DFT-PBE predicts that ordered Hg₀.₅Zn₀.₅O in Cmmm, no. 65 (+2.4% [100] uniaxial strain) has a maximum distance from Zn to its first-shell neighbors of 2.020 Å and an average transverse strain of -0.707 %.
DFT-PBEsol predicts that HgIPZn in Pmm2, no. 25 ((001) in-plane biaxial strain of -2%) has a maximum distance from Zn to its first-shell neighbors of 2.302 Å and an εzz (z normal to the (001) plane) of 2.148 %.
DFT-PBE gives ZnSiN2 in P21/c (-1% biaxial strain in the (001) plane) a maximum distance from Zn to its first-shell neighbors of 2.108 Å and an εzz (z normal to the (001) plane) of 0.641 %.
DFT-PBE gives Zn4Sn2SiGeN8 in P1 (-3% biaxial strain in the (001) plane) a maximum distance from Zn to its first-shell neighbors of 2.131 Å and an εzz (z normal to the (001) plane) of 2.503 %.
DFT-PBEsol gives ordered Mg₀.₇₅Zn₀.₂₅O in C2/m, no. 12 ((001) in-plane biaxial strain of -2.4%) a maximum distance from Zn to its first-shell neighbors of 2.169 Å and an εzz (z normal to the (001) plane) of 1.674 %.
DFT-PBE predicts that BaOSeZn in Pm, no. 6 ((001) in-plane biaxial strain of +3%) has a maximum distance from Zn to its first-shell neighbors of 2.018 Å and an εzz (z normal to the (001) plane) of -3.080 %.
DFT (LDA) predicts that ordered Cd₀.₅Zn₀.₅WO₄ in P2, no. 3 (+3% [010] uniaxial strain) has a maximum distance from Zn to its first-shell neighbors of 2.313 Å and an average transverse strain of -0.941 %.
DFT-PBEsol gives Cd₂Te₃Zn in Imm2, no. 44 ((010) in-plane biaxial strain of -1%) a maximum distance from Zn to its first-shell neighbors of 2.644 Å and an εzz (z normal to the (010) plane) of 0.887 %.
DFT-PBEsol gives CdMg₃O₆Zn₂ in Cm, no. 8 (-1.5% [010] uniaxial strain) a maximum distance from Zn to its first-shell neighbors of 1.999 Å and an average transverse strain of 0.536 %.
DFT-PBEsol gives Rb2Zn3GeAs4 in C222 (-1% biaxial strain in the (001) plane) a maximum distance from Zn to its first-shell neighbors of 2.898 Å and an εzz (z normal to the (001) plane) of 0.837 %.
DFT-PBE predicts that CaNi₅SrZn₅ in Cmm2, no. 35 (-1.5% [100] uniaxial strain) has a maximum distance from Zn to its first-shell neighbors of 2.627 Å and an average transverse strain of 0.395 %.
PBE+D3(BJ) gives ordered Cd₀.₅Zn₀.₅PS₃ in C2, no. 5 ((001) in-plane biaxial strain of -1%) a maximum distance from Zn to its first-shell neighbors of 2.547 Å and an εzz (z normal to the (001) plane) of 0.388 %.